Calculated properties

According to r2SCAN+U, CaCuO2 (space group Cmmm) has a formation energy of -2.01 eV per atom.
According to PBEsol+DMFT at 600 K, Cu2V6O15 (space group C2/m, No. 12) (double counting: following, bands: pbesol, kelvin: 600) has a magnetic ions' share of the states at the poorer edge of the gap by DMFT, taken as 0 if there is no gap or a wide band sets it of 0.00 %.
According to r2SCAN, FeAl4 (space group Pmmn, No. 59) has a formation energy of -0.14 eV per atom.
According to r2SCAN+rVV10, Cu2SnPS4F (space group P4/nmm) has a volume of 19.3 Å³ per atom.